GGA-PBEsol run on AuCu3Sn4 (#12) finished: volume per atom = 19 Å^3/atom
PBE+D3(BJ) run on SeS2 (#5), at 2 GPa finished: volume per atom = 21 Å^3/atom